Computed values

Calculations on a (1 0 0)-oriented GeSiN2O surface (space group P21) (9.6 Å film) with HSEsol yield a calculated smallest valence-to-conduction band gap at the same k-point of 4.496 eV.